Calculated properties

| Formula | Case | Theory | Remark | Result |
|---|---|---|---|---|
| amorphous Si$_{3}$N$_{4}$ film surface with NH$_{2}$ and NH site densities of 4.3 and 4.3 nm⁻², respectively | reaction N-H* + Hf(NMe2)4 → N-Hf(NMe2)3* + HNMe2 (Hf(NMe2)4 = tetrakis(dimethylamido)hafnium) at a full inhibitor layer of HCOOH (bound by HCOOH + NH2* → CHO2* + NH3; 4.3 per nm²), A = 1.16 nm², P = 10 Pa | transition-state theory on optB88-vdW//r2SCAN+rVV10 | not checked against measurements; an unconfirmed saddle; its edge-sharing tetrahedra may be unusually reactive; one patch of a glass that a learned potential made; the slab has a lower form; with estimated vibrations | Arrhenius activation energy of the reaction from the adsorbed state at 250 °C 0.65 eV; log10 k$_{fwd}$ (k$_{fwd}$ in s⁻¹, adsorbed reactant) at 250 °C 6.9; log10 of the back-reaction rate constant in s⁻¹ at 250 °C 7.6; log10 of the reaction probability per impingement at T = 250 °C -3.1 |
| the reaction SiH3* → SiH2* + H* on Si-terminated Mo5Si3(110) | - | r2SCAN+rVV10//rev-vdW-DF2 | the same calculation in rev-vdW-DF2 missed its lab check | reaction barrier measured from the adsorbed reactant 0.59 eV |